Computed values

Calculations on Co4NiSi10 in C2/m with r2SCAN meta-GGA yield a formation energy from the elements of -0.43 eV per atom.
Calculations on a two-dimensional structure of ordered HfSeTe0.25S0.75 with DFT (PBE) yield a formation energy from the elements of -1.42 eV per atom.